Simulation summary

- MoF<sub>6</sub> on the pristine bixbyite In<sub>2</sub>O<sub>3</sub> (111) surface, molecular adsorption, coverage 0.56 nm⁻²: rev-vdW-DF2//r2SCAN+rVV10 (remark: not checked against measurements; partly dissociated, with a bond stretched by over 18%; at best metastable, as a reacted form is lower in r2SCAN+rVV10; a bond of the surface opens) adsorption energy (negative if bound) -1.43 eV
- 3C-GaP, Rh dopant on a Ga site (Rh<sub>Ga</sub>), spin state with total moment 2 μB for defect charge 0 and 3 μB for defect charge -1, metastable form of the defect at charge 0: r2SCAN (remark: this method missed its lab check) transition level above valence band (0/-1) 0.78 eV, transition level below conduction band (0/-1) 1.07 eV
- amorphous In-Ga oxide (In:Ga = 1:1), O atom (bonded to 1 In and 2 Ga; 2.62 Å from the defect) at interstitial H (charge +1; as a hydroxyl; nearest metals Ga at 2.4 Å, Ga at 2.5 Å, Ga at 2.5 Å, Ga at 2.6 Å and In at 3.2 Å): LAK on r2SCAN geometries (remark: such values missed their lab check; a learned potential made the glass) quadrupole coupling C_Q of ¹⁷O 4.42 MHz
- Al/β-Si<sub>3</sub>N<sub>4</sub>(0001) (single adatom, clean surface): PBEsol (remark: the same calculation in r2SCAN+rVV10 missed its lab check on metal adatoms; it lies within the top layers, so is no ordinary adatom; the program warned about an electronic state; the surface is metastable, as it has a lower form) adsorption energy from the free atom (negative if bound) -4.875 eV
- (0001)-oriented wurtzite Al<sub>0.67</sub>Sc<sub>0.33</sub>N between shorted (111)-oriented platinum electrodes, 8 cation planes thick, ordered alloy with zigzag chains of the rarer cation, fcc Pt strained to fit the film, abrupt single-domain model, with W in place of the metal of the electrode's first plane at its top interface, polarized toward the top interface, planes counted from the interface that the polarization points away from: r2SCAN+rVV10 (remark: not checked against measurements; an electrode reconstructed) out-of-plane polar cation-anion offset in cation plane 1 0.43 Å, out-of-plane polar cation-anion offset in cation plane 2 0.50 Å, out-of-plane polar cation-anion offset in cation plane 3 0.50 Å, out-of-plane polar cation-anion offset in cation plane 4 0.49 Å, out-of-plane polar cation-anion offset in cation plane 5 0.50 Å, out-of-plane polar cation-anion offset in cation plane 6 0.49 Å
- Cl-covered Rh(100) at a coverage of 13.9 Cl atoms/nm², starting from the clean surface, surface unit cell of 1.15 nm²: rev-vdW-DF2//r2SCAN+rVV10 (remark: a rebuilt layer, which a real surface needn't reach; r2SCAN+rVV10 missed its lab check on level shifts; r2SCAN+rVV10's magnetism here may be an artefact) work function 6.80 eV, change in work function from the unmodified surface 1.43 eV
- gaseous Ga(allyl)Me2, name: (allyl)dimethylgallium: binary-encounter-Bethe (BEB) theory on G0W0 levels//ωB97X-D3(BJ) (remark: this method missed its lab check) peak total electron-impact ionization cross section 18.0 Å²
- Zn_Hf near the a-HfO<sub>2</sub>/a-InGaZn<sub>4</sub>O<sub>7</sub> interface, in a-HfO<sub>2</sub> at 1.9 Å from interface 2, site with 8 bonds to O, E<sub>F</sub> set at the a-InGaZn<sub>4</sub>O<sub>7</sub> valence-band edge, against hcp Zn and hcp Hf phases: HSE06 (remark: one site in one model; not converged with the cell's size; a hybrid's energy for a metal is a doubtful reference; not checked against measurements) formation energy (charge 0) 8.51 eV
- cubic Y<sub>2</sub>O<sub>3</sub>, Ca dopant on an Y site next to a N dopant on an O site (Ca<sub>Y</sub>–N<sub>O</sub>), charge +3, C1 symmetry, local vibrational mode: the 3rd highest of 3, mostly of atoms other than the defect's N: HSE06 at r2SCAN's lattice (remark: its lab check passed, but had no case like this) harmonic wavenumber 717 cm-1
- gaseous Se(NH2)(NHtBu), name: amido(tert-butylamido)selenium: ωB97M-V//ωB97X-D3(BJ) (remark: not checked against measurements) vertical ionization energy 8.45 eV
- tetragonal SrTiO<sub>3</sub>(001) (TiO<sub>2</sub> termination), clean at the outset, carrying 9.9 adsorbed HF per nm², surface unit cell of 1.21 nm²: r2SCAN+rVV10 (remark: a rebuilt layer, which a real surface needn't reach) mean Bader charge (added H bonded to 1 O) 0.65 e, mean H-O bond length (added H bonded to 1 O) 0.995 Å
- near-interface oxygen vacancy in the HfO<sub>2</sub>/Ga-terminated GaAs(001) stack, 0.1 Å into the GaAs from interface 1, the upper cation-terminated (001) face of GaAs against HfO2, total charge 0, reaction: the O vacancy + H2 → 2 H on its cations: HISS (remark: one path at one site in one model; not checked against measurements) forward barrier 1.65 eV
- amorphous-phase GeSe<sub>2</sub>, one N2 molecule, at one cell's bottleneck, in a ring of 10 Ge and 10 Se atoms, centred 2.47 Å from the nearest atom of the undisturbed glass, closest contact N to Se 2.96 Å: r2SCAN+rVV10 (remark: not checked against measurements; a learned potential made the glass; the top is approximate, as no saddle converged) barrier to permeation (highest point of the easiest path through the glass, relative to the free gas) 0.45 eV, barrier to diffusion (highest point of the easiest path through the glass, relative to the lowest site) 0.65 eV, zero-point correction to the barrier to permeation 0.03 eV
- tetragonal Nb<sub>4</sub>N<sub>3</sub> (space group I4/mmm), interstitial vanadium diffusion: optB86b-vdW on r2SCAN geometries (remark: not checked against measurements) migration barrier (in all three dimensions) 2.67 eV, solution energy at the highest saddle (against bulk V) 7.61 eV
- hydroxylated (101) face of α-cristobalite SiO<sub>2</sub> with 4.9 OH nm⁻² present as single silanols, band of the bend of CH bonded to two C and Ru (mixed with the C-C stretch of CH bonded to two C and Ru; the 3rd highest in wavenumber of 5 such; 2 modes per cell) at the reacting site before the step O-Ru(C5H5)* + H2O + H2O → O-Ru(OH)* + CpH + H2O (earlier: RuCp2 binds at O-H and loses Cp as CpH), 1.6 nm² supercell: r2SCAN+rVV10 (remark: such values missed their lab check in r2SCAN+rVV10) harmonic wavenumber of the band's lowest mode 1052 cm-1, harmonic wavenumber of the band's highest mode 1057 cm-1
- non-crystalline In-Ga oxide of metal composition In:Ga = 2:1, O atom (bonded to 3 In; 3.49 Å from the defect) at an O vacancy (charge 0; the missing O was bonded to 2 In and 1 Ga; nearest metals In at 1.9 Å, In at 2.1 Å, Ga at 2.2 Å, In at 3.6 Å and In at 3.6 Å): r2SCAN (remark: such values missed their lab check; a learned potential made the glass; it may ionize in a larger cell) quadrupole coupling C_Q of ¹⁷O 5.94 MHz, field-gradient asymmetry η 0.34
- amorphous indium gallium zinc oxide with an atomic ratio of In:Ga:Zn = 4:2:3, O atom (bonded to 3 In and 1 Zn; 3.73 Å from the defect) at an O vacancy with one H 3.5 Å away (charge -1; as H on metal; the missing O was bonded to 3 In and 1 Zn; the metals nearest to the vacant site are In at 1.9 Å, In at 2.2 Å, In at 2.2 Å, In at 2.4 Å and Zn at 2.9 Å): r2SCAN (remark: such values missed their lab check; a learned potential made the glass; it may ionize in a larger cell; metals trap two of the electrons, and in HSE06 such forms are almost never as stable as charge +1) quadrupole coupling C_Q of ¹⁷O -1.71 MHz, field-gradient asymmetry η 0.52
- amorphous indium gallium zinc oxide with an atomic ratio of In:Ga:Zn = 1:3:6, O atom (bonded to 1 In, 1 Ga and 1 Zn; 3.62 Å from the defect) at interstitial H (charge +1; as a hydroxyl; nearest metals Ga at 2.2 Å, Zn at 2.3 Å, Zn at 2.3 Å, Zn at 2.7 Å and Zn at 2.8 Å): r2SCAN (remark: not checked against measurements; a learned potential made the glass; includes a lasting rearrangement of the glass; without the cell's charged background, about 0.2 eV higher per unit of positive charge; with the core hole its sign may differ) initial-state O 1s binding-energy shift (relative to its element's mean in the defect-free film) 0.20 eV, initial-state O 1s binding-energy shift (relative to the same atom without the defect) -0.05 eV
- layered hexagonal Al<sub>0.75</sub>Sc<sub>0.25</sub>N (held flat) where O fills 6.25% of the anion sites and compensating vacancies fill 2.08% of the cation sites, pinned to the wurtzite polymorph's (0001) surface mesh, biaxial in-plane strain of -3%, cation disorder from a single Al<sub>35</sub>Sc<sub>12</sub>N<sub>45</sub>O<sub>3</sub> SQS: LDA (remark: not checked against measurements) lattice constant a 3.107 Å, lattice constant c 4.556 Å
- non-crystalline Ga-Zn oxide of metal composition Ga:Zn = 1:1, Ga atom (bonded to 4 O; 3.83 Å from the defect) at an O vacancy holding one H (charge +1; as H on metal; the missing O was bonded to 2 Ga and 1 Zn; nearest metals Ga at 1.8 Å, Ga at 1.9 Å, Zn at 2.6 Å, Zn at 2.9 Å and Ga at 3.3 Å): HSE06 on r2SCAN geometries (remark: such values missed their lab check; a learned potential made the glass) quadrupole coupling C_Q of ⁷¹Ga 9.9 MHz
- non-crystalline Ga-Zn oxide of metal composition Ga:Zn = 1:5, Zn atom (bonded to 4 O; to 5 O without the defect; 3.85 Å from the defect) at interstitial H (charge +1; as a hydroxyl; nearest metals Zn at 2.4 Å, Zn at 2.5 Å, Zn at 2.5 Å, Zn at 2.6 Å and Zn at 2.8 Å): r2SCAN (remark: such values missed their lab check; a learned potential made the glass; includes a lasting rearrangement of the glass) quadrupole coupling C_Q of ⁶⁷Zn -15.0 MHz, field-gradient asymmetry η 0.66
- Pt on Si's site with added H near the interface of SiO2 on Si0.75Ge0.25(001) strained to Si, 3.4 Å into the Si0.75Ge0.25 from interface 1: HSE06 (remark: one site in one model; not checked against measurements) transition level above valence band of Si0.75Ge0.25 (0/-1) 0.22 eV
- amorphous-phase GeS<sub>2</sub>, reaction S-S + H2O → S-OH + H-S of one molecule with one S-S bond, one bond chosen as typical (2.05 Å), attacked S coordinated by 1 S and 1 Ge, leaving S by 1 S and 1 Ge, angle to the bond 101°: PBE0-D3(BJ) on r2SCAN+rVV10 geometries (remark: a learned potential made the glass; the highest of 2 saddles) calculated gap of the cell at Γ (at the transition state) 2.88 eV
- cubic BAs (space group F-43m), As-on-B antisite next to a C dopant on an As site (As<sub>B</sub>–C<sub>As</sub>), defect charge of -1: r2SCAN (remark: such values missed their lab check, which had only other elements; one k-point can split like atoms by about 0.3 eV) initial-state B 1s binding-energy shift from the perfect crystal (mean over 2 atoms 2.1 Å from the defect's centre, the lower in value of 2 sorts there) -0.34 eV, initial-state B 1s binding-energy shift from the perfect crystal (one atom 2.1 Å from the defect's centre, the higher in value of 2 sorts there) -0.18 eV, initial-state B 1s binding-energy shift from the perfect crystal (mean over 3 atoms 4.1 Å from the defect's centre) -0.44 eV, initial-state B 1s binding-energy shift from the perfect crystal (one atom 4.5 Å from the defect's centre) -0.43 eV